* Si, gold–antimony defect pair (AuSi–SbSi), charge 0, spin 1, about C3v symmetry, nucleus: Au with 3 Si at 2.39 to 2.40 Å and 1 Sb at 2.62 Å, part of the defect and with the most spin: DD-PBE0 on HSE06 geometries (remark: the ground state is unsure) net spin on the atom (in its Voronoi cell) 0.342 electrons
* alpha-quartz GeO2, fluorine–yttrium defect pair (FO–YGe), charge +1, spin 1/2, about C1 symmetry, nucleus: F with 1 Ge at 1.82 Å and 1 Y at 2.19 Å, part of the defect, 2.94 Å from the atom with the most spin: HSE06 hybrid DFT net spin on the atom (in its Voronoi cell) -0.001 electrons
* o-HfO2 in Pca21, #29, substitutional yttrium impurity at the hafnium site (YHf), charge 0, spin 1/2, about C1 symmetry, nucleus: Hf with 7 O at 2.05 to 2.20 Å, 3.18 Å from the atom with the most spin: PBEsol on HSE06 geometries (remark: a lower, rearranged state exists; the defect's images may have set the spin's place; the electron may be partly the host's own) net spin on the atom (in its Voronoi cell) -0.004 electrons
* 4H-SiC, aluminum–fluorine defect pair (Al_Si–F_i), 4H polytype, charge -1, spin 1/2, on the hexagonal site of Si, about C1 symmetry, nucleus: C with 4 Si at 1.88 to 1.89 Å, 2.8 Å from the atom with the most spin: r2SCAN on HSE06 geometries (remark: this charge is never the stable one) net spin on the atom (in its Voronoi cell) 0.061 electrons
* alpha-quartz SiO2 in P3221, C on O's site next to interstitial K, charge 0, spin 1/2, about C1 symmetry, nucleus: Si with 3 O at 1.61 to 1.62 Å and 1 C at 1.82 Å, 1.82 Å from the atom with the most spin: DD-PBE0 on HSE06 geometries net spin on the atom (in its Voronoi cell) 0.012 electrons
* theta-Al2O3, hafnium–silicon defect pair (HfAl–SiAl), charge -1, spin 1/2, on the Al site with 4 O at a mean 1.77 Å and the Al site with 6 O at a mean 1.93 Å, about Cs symmetry, nucleus: Hf with 6 O at 2.03 to 2.35 Å, part of the defect and with the most spin: DD-PBE0 on HSE06 geometries net spin on the atom (in its Voronoi cell) 0.308 electrons
* ordered Hf0.5Zr0.5O2 in Pc, #7, fluorine–tungsten defect pair (FO–WHf), polar orthorhombic phase, Hf and Zr in alternate (001) planes, charge +1, spin 1, on the O site with 2 Hf and 1 Zr at a mean 2.11 Å, about C1 symmetry, nucleus: Hf with 7 O at 2.05 to 2.26 Å, 3.48 Å from the atom with the most spin: PBEsol on HSE06 geometries net spin on the atom (in its Voronoi cell) 0.007 electrons
* Ge, titanium interstitial (Ti_i), at the measured lattice, charge +1, spin 3/2, about Td symmetry, nucleus: Ge with 4 Ge at 2.44 to 2.52 Å and 1 Ti at 2.88 Å, 2.88 Å from the atom with the most spin, mean of 6 alike: r2SCAN on HSE06 geometries net spin on the atom (in its Voronoi cell) 0.104 electrons
* β-Si3N4 in P63/m, #176, substitutional cadmium impurity at the silicon site (CdSi), charge 0, spin 1, about Cs symmetry, nucleus: Si with 4 N at 1.71 to 1.73 Å, 1.73 Å from the atom with the most spin, mean of 3 alike: PBEsol on HSE06 geometries net spin on the atom (in its Voronoi cell) 0.003 electrons
* HfSiO4 in I41/amd, #141, boron–yttrium defect pair (BSi–YHf), charge -1, spin 1/2, about Cs symmetry, nucleus: Si with 4 O at 1.62 to 1.63 Å, 4.84 Å from the atom with the most spin: PBEsol on HSE06 geometries net spin on the atom (in its Voronoi cell) 0.000 electrons
* monoclinic ZrO2, calcium–tantalum defect pair (CaZr–TaZr), charge -2, spin 1/2, about C1 symmetry, nucleus: Zr with 7 O at 2.07 to 2.27 Å, 3.46 Å from the atom with the most spin: HSE06 hybrid DFT net spin on the atom (in its Voronoi cell) 0.014 electrons, net s spin on the atom (in its PAW sphere) 0.002 electrons, net d spin on the atom (in its PAW sphere) 0.010 electrons
* tetragonal rutile SnO2, substitutional cadmium impurity at the tin site (CdSn), charge -1, spin 1/2, about C2h symmetry, nucleus: Sn with 6 O at 2.04 to 2.07 Å, 2.04 Å from the atom with the most spin, mean of 2 alike: r2SCAN on HSE06 geometries net spin on the atom (in its Voronoi cell) -0.001 electrons
* InP, substitutional sodium impurity at the indium site (NaIn), charge -1, spin 1/2, about C3v symmetry, nucleus: P with 3 In at 2.55 to 2.56 Å and 1 Na at 2.79 Å, with the most spin: DD-PBE0 on HSE06 geometries net spin on the atom (in its Voronoi cell) 0.570 electrons
* diamond (C), beryllium–beryllium defect pair (BeC–BeC), charge 0, spin 1, about C3v symmetry, nucleus: C with 3 C at 1.51 to 1.52 Å and 1 Be at 1.77 Å, with the most spin, mean of 3 alike: r2SCAN on HSE06 geometries net spin on the atom (in its Voronoi cell) 0.259 electrons
* zincblende Si0.5Ge0.5 in F-43m, #216, vanadium interstitial, an ordered alloy, charge 0, spin 1/2, about C3v symmetry, nucleus: Si with 4 Ge at 2.39 to 2.48 Å and 1 V at 2.43 Å, 2.43 Å from the atom with the most spin, mean of 3 alike: HSE06 hybrid DFT (remark: the ground state is unsure) net spin on the atom (in its Voronoi cell) -0.012 electrons, net s spin on the atom (in its PAW sphere) -0.008 electrons, net p spin on the atom (in its PAW sphere) -0.011 electrons, net d spin on the atom (in its PAW sphere) 0.003 electrons
* MgO, scandium–titanium defect pair (ScMg–TiMg), charge +1, spin 1, about C2v symmetry, nucleus: Ti with 6 O at 2.13 to 2.16 Å, part of the defect and with the most spin: DD-PBE0 on HSE06 geometries net spin on the atom (in its Voronoi cell) 1.592 electrons
* GaAs, sulfur–vacancy defect pair (SAs–VGa), charge -1, spin 1/2, about Cs symmetry, nucleus: As with 4 Ga at 2.45 to 2.47 Å, 4.16 Å from the atom with the most spin, mean of 2 alike: r2SCAN on HSE06 geometries net spin on the atom (in its Voronoi cell) 0.026 electrons
* c-BN, substitutional iron impurity at the boron site (FeB), charge 0, spin 5/2, about Td symmetry, nucleus: Fe with 4 N at 1.81 Å, part of the defect and with the most spin: DD-PBE0 on HSE06 geometries net spin on the atom (in its Voronoi cell) 3.912 electrons
* wurtzite AlN in P63mc, Co on Al's site, charge 0, spin 2, about Cs symmetry, nucleus: Co with 4 N at 1.93 to 1.96 Å, part of the defect and with the most spin: DD-PBE0 on HSE06 geometries net spin on the atom (in its Voronoi cell) 3.024 electrons
* GaP, magnesium–oxygen defect pair (MgGa–OP), charge -1, spin 1/2, about Cs symmetry, nucleus: Ga with 3 P at 2.36 to 2.38 Å, with the most spin: r2SCAN on HSE06 geometries net spin on the atom (in its Voronoi cell) 0.409 electrons
* β-Ga2O3 in C2/m, #12, iron–silicon defect pair (FeGa–SiGa), charge +1, spin 5/2, on the Ga site with 4 O at a mean 1.84 Å and the Ga site with 6 O at a mean 2.00 Å, about Cs symmetry, nucleus: Si with 4 O at 1.65 Å, part of the defect, 3.29 Å from the atom with the most spin: r2SCAN on HSE06 geometries net spin on the atom (in its Voronoi cell) 0.004 electrons